{"formula": "Fe7Rh", "sg": "Im-3m", "case": "(310) surface", "xc": "r2SCAN meta-GGA", "surface energy γ [J/m^2]": 2.49}
{"formula": "ordered Mg0.8Zn0.2Se", "sg": "P2_1", "case": "(10-3) slab", "xc": "r2SCAN meta-GGA", "surface energy γ [J/m^2]": 0.47}
{"formula": "YPd3S4", "sg": "Pm-3n", "case": "(211) slab", "xc": "r²SCAN+rVV10", "surface energy γ [J/m^2]": 1.01}
{"formula": "Na6MgTi3Si2O8(PO4)4", "sg": "P1", "case": "(100) slab", "xc": "r²SCAN+rVV10", "remark": "perhaps lowered by a distortion", "surface energy γ [J/m^2]": 1.18}
{"formula": "LiTmW2O8", "sg": "P2/c", "case": "(111) slab", "xc": "r2SCAN meta-GGA", "surface energy γ [J/m^2]": 0.65}
{"formula": "MgCu5", "sg": "F-43m", "case": "(100) slab", "xc": "r2SCAN meta-GGA", "surface energy γ [J/m^2]": 1.45}
{"formula": "BaAgZn", "sg": "P-6m2", "case": "(11-22) slab", "xc": "r2SCAN meta-GGA", "surface energy γ [J/m^2]": 0.56}
{"formula": "AgIn", "sg": "Pnma", "case": "(210) surface", "xc": "RPBE", "surface energy γ [J/m^2]": 0.29}
{"formula": "MgPt2Ga2", "sg": "P-3m1", "case": "(11-20) slab", "xc": "r2SCAN meta-GGA", "surface energy γ [J/m^2]": 1.10}
{"formula": "Ti2Zn2Al", "sg": "Cmmm", "case": "(150) slab", "xc": "r2SCAN meta-GGA", "surface energy γ [J/m^2]": 1.70}
{"formula": "Ba2F5", "sg": "Ibam", "case": "(121) slab", "xc": "r²SCAN+rVV10", "surface energy γ [J/m^2]": 0.54}
{"formula": "CeNi2Sn2", "sg": "P4/nmm", "case": "(102) slab", "xc": "r2SCAN meta-GGA", "surface energy γ [J/m^2]": 1.14}
{"formula": "Ag8In3", "sg": "P2_1/m", "case": "(10-6) slab", "xc": "r2SCAN meta-GGA", "surface energy γ [J/m^2]": 0.71}
{"formula": "ErPdP", "sg": "Pnma", "case": "(210) slab", "xc": "r2SCAN meta-GGA", "surface energy γ [J/m^2]": 1.08}
{"formula": "In3Te", "sg": "Imma", "case": "(110) surface", "xc": "RPBE", "surface energy γ [J/m^2]": 0.09}
{"formula": "TlSrO2", "sg": "Cmmm", "case": "(201) surface", "xc": "r2SCAN meta-GGA", "surface energy γ [J/m^2]": 0.43}